With hybrid DFT (HSE06), we obtain for the (100) Sn<sub>3</sub>RuY surface [No. 107] (7.0 Å film) (remark: doubtful: the cell's symmetry or starting geometry may have kept it from a lower structure) a mean density of states in a window of roughly ±0.2 eV centred on E<sub>F</sub> of 0.481 states/eV per atom. Calculations on the (111) surface of VPd3 [Pm-3m] (6.6 Å film) with r2SCAN+rVV10 yield a mean density of states in a window of roughly ±0.2 eV centred on E<sub>F</sub> of 0.860 states/eV per atom, a spin polarisation of the electronic states near the Fermi level of 56.34 % and a highest spin magnetic moment among all atomic sites of 2.204 μB. With SevenNet-0 (machine-learned potential), we obtain for the (100) Ag<sub>3</sub>Co<sub>5</sub> surface [No. 44] (6.6 Å film) a γ<sub>surf</sub> of 1.6 J/m^2. Calculations on tellurium incorporated on the germanium sublattice in stannite HgCu<sub>2</sub>GeS<sub>4</sub> (1 in 4) with r2SCAN+D3(BJ)-ATM yield a theoretical widest DOS gap near the Fermi level E<sub>F</sub> of 0.519 eV and a theoretical gap between the highest occupied and lowest unoccupied levels of 0.519 eV. In the lab, undoped HgCu2GeS4 (high-temperature orthorhombic, Pmn21) shows a band gap of 1.6 eV. Calculations on MoWSe<sub>3</sub>Te [No. 164] with rev-vdW-DF2 yield an incompressibility of 48 GPa. Calculations on silicon incorporated on the boron sublattice (next to 4 N) in B<sub>5</sub>N<sub>4</sub>As [No. 44] (1 in 25) with BEEF-vdW yield a mean density of states in a window of roughly ±0.4 eV centred on E<sub>F</sub> of 0.046 states/eV per atom. With rMS-RPBEl, we obtain for BiSr<sub>3</sub>Ba<sub>3</sub>Sb<sub>2</sub>Cl<sub>3</sub> [No. 8] (remark: doubtful: it includes the strain energy of another functional's geometry) a mixing energy relative to BaSrSbCl and BaSrBiCl in the R3m structure of -0.228 meV atom⁻¹. With r2SCANh, we obtain for HgAgCuSiS<sub>4</sub> [No. 82] a mixing energy relative to Ag<sub>2</sub>HgSiS<sub>4</sub> and Cu<sub>2</sub>HgSiS<sub>4</sub> in the I-42m structure of 3.254 meV atom⁻¹. Calculations on chlorine incorporated on the carbon sublattice (site 1 of 2) in Ti<sub>5</sub>C<sub>4</sub>O [No. 166] (1 in 16) with HISS yield a mean density of states in a window of roughly ±0.4 eV centred on E<sub>F</sub> of 0.200 states/eV per atom. Calculations on a (10-10) slab of Sn<sub>2</sub>Al<sub>3</sub>PtCa<sub>3</sub> (about 12 Å thick (on the ordered crystal's own axes), with Mg for the outermost Ca) with hybrid DFT (HSE06) yield a mean density of states in a window of roughly ±0.2 eV centred on E<sub>F</sub> of 0.296 states/eV per atom. With MVS, we obtain for InPd<sub>2</sub>Yb<sub>2</sub> [No. 127] a mean density of states in a window of roughly ±0.4 eV centred on E<sub>F</sub> of 0.421 states/eV per atom. Calculations on the (0001) NiCo<sub>2</sub>Nb surface [No. 166] (12.3 Å film) with vdW-DF2 yield a work function of 5.2 eV. With DFT-PBEsol, we obtain for ordered Al<sub>0.75</sub>In<sub>0.25</sub>N [No. 221] a Debye temperature from elastic constants of 860.4 K. With MACE-MPA-0+D3(BJ) (machine-learned potential), we obtain for CaAg2SnS4 [I-42m] (remark: doubtful: it relaxed to a cell whose proportions differ from the given one's by over 8%) an incompressibility of 41 GPa. Calculations on the (10-11) dititanium nitride surface [No. 162] (6.5 Å film) with DFT (r2SCAN) yield a mean density of states in a window of roughly ±0.2 eV centred on E<sub>F</sub> of 0.784 states/eV per atom. Calculations on radium incorporated on the rubidium sublattice in TlRbS [No. 160] (1 in 12) with rMS-RPBEl yield a theoretical widest DOS gap near the Fermi level E<sub>F</sub> of 1.191 eV and a theoretical gap between the highest occupied and lowest unoccupied levels of 0.448 eV. With optPBE-vdW, we obtain for Au<sub>5</sub>Ta [No. 12] (remark: doubtful: it includes the strain energy of another functional's geometry) an E<sub>f</sub> of 0.0 eV/atom. With LAK, we obtain for silicon incorporated on the arsenic sublattice (site 3 of 3) in Al<sub>7</sub>N<sub>2</sub>As<sub>5</sub> [No. 8] (1 in 10) (remark: doubtful) a total magnetization of the cell of 0.234 μB and a highest spin magnetic moment among all atomic sites of 0.032 μB. Calculations on the (100) Sn<sub>2</sub>Ag<sub>3</sub>Au<sub>4</sub> surface [No. 12] (17.5 Å film) with DFT-PBEsol yield a ⟨d<sub>NN</sub>⟩ of 2.836 Å, a distance between the top and bottom atomic planes of the slab of 15.98 Å and a minimum nearest-neighbour distance of 2.769 Å. Calculations on AuCu2GaTe4 [I-42m] with TM yield a mean density of states in a window of roughly ±0.4 eV centred on E<sub>F</sub> of 0.538 states/eV per atom. With hybrid DFT (HSE06), we obtain for antimony incorporated on the silicon sublattice (site 4 of 4) in silicon(IV) oxide [No. 5] (5% Sb) a theoretical widest DOS gap near the Fermi level E<sub>F</sub> of 3.222 eV, a theoretical gap between the highest occupied and lowest unoccupied levels of 2.237 eV, a total magnetization of the cell of 1 μB and a highest spin magnetic moment among all atomic sites of 0.371 μB. Experiment gives undoped SiO2 (α-quartz, P3121) a band gap of 8.9 eV. Calculations on the neutral S vacancy in RbLaS2 [No. 166] (simulation box of 28 atoms) with DFT-PBEsol (remark: doubtful: the moment doesn't fit the electron count, so bands are partly filled on this k-mesh) yield a total magnetization of the cell of 0.769 μB and a highest spin magnetic moment among all atomic sites of 0.026 μB. With DFT-PBEsol, we obtain for Al<sub>3</sub>Co<sub>4</sub>SiGe<sub>4</sub> [No. 121] an average volume per atom of 14 Å³/atom. Calculations on Pb substituting for Al in PtAuAl4 [P4/mmm] (1 in 16) with WC (remark: doubtful: it includes the strain energy of another functional's geometry) yield an energy of substitution of 1.6 eV. With rVV10, we obtain for an atomically thin sheet of ordered Ga<sub>2</sub>S<sub>1.5</sub>Te<sub>1.5</sub> [No. 8] (2 layers) a mean density of states in a window of roughly ±0.2 eV centred on E<sub>F</sub> of 0.162 states/eV per atom. Calculations on a neutral missing copper atom in CuMoTi<sub>2</sub> [No. 225] (32-atom cell, from the pure elements) with r2SCAN+D3(BJ) yield a formation enthalpy of 2.3 eV. With hybrid DFT (HSE06), we obtain for CoTiGe [No. 62] a mean density of states in a window of roughly ±0.4 eV centred on E<sub>F</sub> of 0.458 states/eV per atom. With HISS, we obtain for the (100) iridium(IV) fluoride surface [No. 43] (14.0 Å film) a VBM depth below vacuum of 7.5 eV. Calculations on a neutral zinc-on-magnesium antisite (site 1 of 2) in Zn<sub>4</sub>Mg<sub>2</sub>SeTe<sub>5</sub> [No. 156] (36-atom cell, from the pure elements) with DFT (r2SCAN) yield a formation enthalpy of 0.9 eV. Calculations on the (110) Al<sub>4</sub>PtIr<sub>3</sub> surface [No. 123] (10.3 Å film) with DFT-PBEsol yield a γ<sub>surf</sub> of 2.2 J/m^2. With DFT-PBEsol, we obtain for a neutral missing oxygen atom (4-fold site) in NbSc<sub>6</sub>O<sub>12</sub> [No. 148] (38-atom cell, from the pure elements) a formation enthalpy of -0.5 eV. With DFT (r2SCAN), we obtain for Bi<sub>2</sub>CaO<sub>4</sub> [No. 43] a directional harmonic mean hole mass ⟨1/m<sub>h</sub>*⟩⁻¹ of 0.650 m_e.